polar o-phase (Pca21) Hf₀.₅Zr₀.₅O₂ (010) film with 6 layers of metal ions and vacuum on both sides, polar axis c, Hf and Zr in alternate planes, in-plane lattice relaxed, with areas as cut, bare
functional: PBEsol on r²SCAN+rVV10 geometries
remark: not checked against measurements
surface formation energy (mean of both faces): 1.79 J/m2
relative energy with the bulk monoclinic (P21/c) phase set to zero: 549.8 meV per cation
parent-crystal ΔE vs. bulk monoclinic (P21/c): 55.2 meV per cation
absolute electrostatic potential energy difference between the vacuum regions on either side of the slab: 0.00 eV

P42/mnm SnO₂ with [Pb_Sn] = 1.1×10²¹ cm⁻³ (4.17% of Sn sites), neutral dopants arranged periodically, fixed undoped r2SCAN cell, without spin-orbit interaction
functional: LAK on r²SCAN geometries
remark: not checked against measurements
host-band free-carrier count per dopant: 0.00

an isolated pair of neutral Mg and Hf atoms, lowest electronic state found, classical scattering by the repulsive part of the potential, Mg striking Hf at rest, by laboratory energy
functional: scalar-relativistic r²SCAN
remark: not checked against measurements
−(1/N)(dE/dx)_n at E = 114 eV: 91.4 eV Å²
−(1/N)(dE/dx)_n at E = 341 eV: 159 eV Å²
−(1/N)(dE/dx)_n at E = 1136 eV: 270 eV Å²
−(1/N)(dE/dx)_n at E = 3409 eV: 407 eV Å²

ordinary Hf–O bond in the vicinity of the interface of amorphous HfO₂ on amorphous Al₂O₃, 1.3 Å into the amorphous HfO2 from interface 1, total charge 0, reaction: Hf-O + H2 → Hf-H + H-O
functional: r²SCAN+rVV10 + transition-state theory with a kT/h prefactor
remark: one path at one site in one model; the bonds that change differ from those named; not checked against measurements
log10(k_reverse [s⁻¹]) at 125 °C, incl. ZPE: 4.9
log10(k_reverse [s⁻¹]) at 400 °C, incl. ZPE: 8.4

polar o-phase (Pca21) HfO₂ (100) film with 6 layers of metal ions and vacuum on both sides, polar direction c, strained -1.5% along both in-plane directions, no surface passivation
functional: r²SCAN+rVV10
remark: not checked against measurements; the k-mesh can miss a band edge
two-surface average ionization energy (IE): 7.82 eV
EA (average of both surfaces): 3.45 eV
calculated VBM–CBM gap (counting any surface states): 4.38 eV

SiCl₄ adsorbed on GaN(0001), Cl-terminated at θ = 3/4 with respect to top Ga, intact molecule, surface coverage 0.95 nm^-2
functional: RPBE-D3//r²SCAN+rVV10
remark: not checked against measurements; the slab has an unscreened polarization field; a bond of the surface opens
adsorbate binding energy E_b (more negative = stronger binding): -0.31 eV

tantalum diboride (TaB₂) (P6/mmm, hexagonal), vacancy-mediated migration of Cu, on the Ta sublattice, in a pair with one Ta vacancy
functional: r²SCAN
remark: this method missed its lab check; the ideal crystal is unstable in this method
Q at fixed vacancy concentration: 5.18 eV

gas-phase dissociation RhMeF2⁻ → RhMeF + F⁻
functional: ωB97M-V//ωB97X-D3(BJ)
remark: not checked against measurements
ΔE of dissociation at 0 K: 3.39 eV

gaseous Ni(dmap), name: (1-dimethylamino-2-propoxo)nickel
functional: PBE0-D3(BJ)//ωB97X-D3(BJ)
remark: not checked against measurements; a ground state's spin is unsure
adiabatic electron affinity (AEA): 0.39 eV
anion VDE: 0.54 eV

Y–Sc co-doped polar o-phase Hf₀.₅Zr₀.₅O₂ (Pca2_1) with Y on 3.12% and Sc on 3.12% of cation sites, compensated by vacancies on 1.56% of O sites, zero pressure, single Hf₁₅Zr₁₅YScO₆₃ SQS realization, lowest switching path found with all atoms free to move independently, 32 f.u.
functional: DFT-LDA
remark: not checked against measurements
ferroelectric switching barrier: 35.6 meV per formula unit

gaseous Nb(NEt2)3⁺, doublet, rearranged, cation of: tris(diethylamido)niobium
functional: ωB97X-D3(BJ)
Hirshfeld charge of the niobium atom: 0.74 e
Hirshfeld ρ_s(Nb): 0.87

tantalum nitride (TaN) (P6̄m2, hexagonal), free-standing (0001) nanofilm (thickness 1.3 nm), 9 atomic layers thick, Ta-terminated top and bottom, current in the [11̄00] direction at 300 K
functional: RPBE on rescaled r²SCAN geometries
remark: not checked against measurements; functionals differ widely on its moments
ballistic conductance divided by width (G_b/W): 8.55 G₀/nm
Sharvin conductance per unit area: 0.506 ×10¹⁵ S/m²
Sharvin conductance per unit area relative to the bulk value: 12.2
σ/σ_bulk (same constant τ): 10.7

an isolated pair of neutral Zn and Mo atoms, lowest electronic state found, relative to the separate atoms
functional: scalar-relativistic ωB97M-V
remark: not checked against measurements
E_int at R = 1.3 Å: 37.19 eV
E_int at R = 1.4 Å: 24.92 eV
E_int at R = 1.5 Å: 17.02 eV
E_int at R = 1.6 Å: 11.68 eV
E_int at R = 1.8 Å: 5.483 eV
E_int at R = 2 Å: 2.341 eV

α-cristobalite SiO₂(101) with a single-silanol surface concentration of 4.9 × 10¹⁴ cm⁻², reaction O-H* + SiH3(NSi2H6) → O-SiH2(NSi2H6)* + H2 (first ligand exchange), calculated in a cell of 1.63 square nanometers
functional: rev-vdW-DF2//r²SCAN+rVV10
remark: not checked against measurements
ΔE_ads of the pre-reaction complex (negative when bound): -0.52 eV
reaction energy from separated reactants to separated products: -1.39 eV
ΔE_rxn from separated reactants to products still adsorbed on the surface: -1.22 eV

Al₂O₃(0001) (α phase, clean surface), Cl atom (in BCl2; bonded to B, and to Al of the surface; one of 2 alike) of reacted BCl3 (split into BCl2 (on Al and O) and Cl (on Al)), coverage 0.73 × 10¹⁴ cm⁻²
functional: HSE06 ΔSCF on r²SCAN+rVV10 geometries
remark: its lab check passed, but had no case like this; other products may be lower
BE(Cl 2p3/2) relative to E_vac of the surface prior to adsorption (single-line experimental calibration): 204.89 eV

amorphous 10:1:1 indium-gallium-zinc oxide, Zn atom (bonded to 5 O; 3.62 Å from the defect) at an O vacancy (charge 0; the missing O was bonded to 4 In; nearest metals In at 1.7 Å, In at 2.3 Å, In at 2.6 Å, In at 2.7 Å and Ga at 3.4 Å)
functional: r²SCAN
remark: not checked against measurements; a learned potential made the glass; it may ionize in a larger cell; with the core hole its sign may differ
initial-state Zn 1s binding energy relative to the average for zinc in the defect-free film: -0.40 eV
initial-state contribution to the Zn 1s binding energy shift, referenced to the same atom with no defect present: 0.09 eV